monoclinic In3CuAgAu(110) surface (space group C2/m) (slab thickness = 14.1 Å) was studied in r²SCAN+SOC, where its average DOS within approximately ±0.2 eV of the Fermi level equals 0.338 states/eV per atom.
The (100) surface of Ti2MoAl3 (space group Cmmm) (8.1 Å film) was studied in r2SCAN, where its average DOS within approximately ±0.2 eV of the Fermi level equals 0.558 states/eV per atom.
tetragonal HfSc2Ge2(100) surface (space group P4/mbm) (slab thickness = 3.6 Å) was studied in AM05, where its average DOS within approximately ±0.2 eV of the Fermi level equals 1.519 states/eV per atom.
Within HSE06, tetragonal InPd7Ge2(100) surface (space group I4/mmm) (slab thickness = 4.0 Å) is found to have an average DOS within approximately ±0.2 eV of the Fermi level of 0.427 states/eV per atom.